DFT results

| crystal | symmetry | theory | average DOS within approximately ±0.2 eV of the Fermi level [states/eV per atom] |
|---|---|---|---|
| ScHf2As | Cmcm | DFT-HSE06 | 0.652 |